Simulation summary

We ran HSE06 on r2SCAN geometries on Ge (Fd-3m) (in tension along [111], other stresses relaxed) (remark: the same calculation in r2SCAN missed its lab check; a rough estimate, from a coarse k-mesh) and found that its tensile σ_ideal (estimated at r2SCAN ε_peak) is 15.1 GPa.

When GaN (P63mc) (wurtzite structure, in tension along [10-10], other stresses relaxed) is calculated with r2SCAN meta-GGA (remark: this method missed its lab check), the tensile σ_ideal (first true-stress peak) is 39.6 GPa and the theoretical strength as a fraction of the modulus of elasticity E is 0.131.

We ran RPBE on an ordered alloy with Al on 1 of 8 Ga sites in GaAs (F-43m) (neutral Ga7AlAs8 cell of symmetry F-43m, in tension along [111], other stresses relaxed) (remark: not checked against measurements; earlier instabilities weren't tested) and found that its tensile σ_ideal (first true-stress peak) is 9.79 GPa, its engineering tensile strain at peak stress is 14.2 % and its solute-induced relative change in the host's ideal strength in tension is 2.3 %.

We ran HSE06 on r2SCAN geometries on indium antimonide (InSb) (F4̄3m) (under [111] uniaxial tensile stress) (remark: the same calculation in r2SCAN missed its lab check) and found that its tensile σ_ideal (estimated at r2SCAN ε_peak) is 8.09 GPa.

We ran GGA-PBEsol on indium phosphide (InP) (F4̄3m) ([111] tensile test at a constant confining pressure of 8 GPa, other stresses relaxed, stress and strain measured from the hydrostatically compressed state) (remark: not checked against measurements) and found that its tensile σ_ideal (first true-stress peak) is 21.6 GPa and its engineering tensile strain at peak stress is 25 %.

When hafnium oxide (HfO₂) (P2₁/c) (baddeleyite, a < b < c, β = 100°, uniaxial tensile stress along [100]) is calculated with RPBE (remark: the same calculation in r2SCAN missed its lab check; the crystal gives way abruptly), the tensile σ_ideal (first true-stress peak) is 18.2 GPa.

When Cu (Fm-3m) (under a constant hydrostatic tension of 2 GPa, in tension along [100], other stresses relaxed, stress and strain counted from the hydrostatic state) is calculated with GGA-PBEsol (remark: not checked against measurements; in r2SCAN an instability sets in before the peak), the tensile σ_ideal (first true-stress peak) is 27.3 GPa and the engineering tensile strain at peak stress is 37.5 %.

We ran GGA-PBEsol on CoAl (Pm-3m) (in tension along [111], other stresses relaxed) (remark: the same calculation in r2SCAN missed its lab check) and found that its tensile σ_ideal (first true-stress peak) is 29.7 GPa.

When ruthenium aluminide (RuAl) (Pm3̄m) ([100] tensile test at a constant confining pressure of 4 GPa, other stresses relaxed, stress and strain measured from the hydrostatically compressed state) is calculated with r2SCAN meta-GGA (remark: not checked against measurements), the tensile σ_ideal (first true-stress peak) is 27.9 GPa and the engineering tensile strain at peak stress is 16.4 %.

When titanium nitride (TiN) (Fm3̄m) (under [100] uniaxial tensile stress) is calculated with GGA-PBEsol (remark: the same calculation in r2SCAN missed its lab check; in r2SCAN an instability sets in before the peak), the tensile σ_ideal (first true-stress peak) is 35.6 GPa.

When B at an interstitial site in the Σ9(114)[11̄0] symmetric tilt grain boundary of bcc W (34-site bicrystal (narrowest width 4.5 Å, GBs 13 Å apart) with one B per 0.21 nm² of GB, stretched normal to the GB plane at 0 K with the lateral cell vectors frozen) is calculated with GGA-PBEsol (remark: not checked against measurements; usually a few % past an instability), the peak normal stress σ_max in an ab initio tensile test is 47.3 GPa.

We ran GGA-PBEsol on an ordered alloy with B substituting for 1 of 8 Al atoms in aluminum nitride (AlN) (P6₃mc) (WZ structure, P3m1 Al₇BN₈ cell, charge state q = 0, tension ∥ [0001], other σij = 0) (remark: not checked against measurements; earlier instabilities weren't tested; the crystal gives way abruptly) and found that its tensile σ_ideal (first true-stress peak) is 29.7 GPa and its engineering tensile strain at peak stress is 10 %.

When ruthenium (Ru) (Fm3̄m) (under [100] uniaxial tensile stress) is calculated with RPBE (remark: the same calculation in r2SCAN missed its lab check; in r2SCAN an instability sets in before the peak), the tensile σ_ideal (first true-stress peak) is 44.0 GPa.

We ran RPBE on lithium niobate (LiNbO₃) (R3c) (LiNbO₃-type crystal, [21̄1̄3] tensile test, cell otherwise free to relax) (remark: the same calculation in r2SCAN missed its lab check) and found that its tensile σ_ideal (first true-stress peak) is 4.14 GPa.

When nickel monoaluminide (NiAl) (Pm3̄m) (under [211] uniaxial tensile stress) is calculated with r2SCAN meta-GGA (remark: this method missed its lab check), the tensile σ_ideal (first true-stress peak) is 16.8 GPa and the theoretical strength as a fraction of the modulus of elasticity E is 0.075.

When cobalt disilicide (CoSi₂) (Fm3̄m) (C1 (fluorite) structure, hydrostatic pressure held at 4 GPa, pulled along [100] with the remaining stresses relaxed to that hydrostatic state, stress and strain zeroed after pressurization) is calculated with GGA-PBEsol (remark: not checked against measurements; in r2SCAN an instability sets in before the peak), the tensile σ_ideal (first true-stress peak) is 45.3 GPa and the engineering tensile strain at peak stress is 57.5 %.

We ran GGA-PBEsol on molybdenum disilicide (MoSi₂) (I4/mmm) (C11b structure, uniaxial tension along [001], all other stress components relaxed) (remark: the same calculation in r2SCAN missed its lab check; in r2SCAN an instability sets in before the peak) and found that its tensile σ_ideal (first true-stress peak) is 36.4 GPa.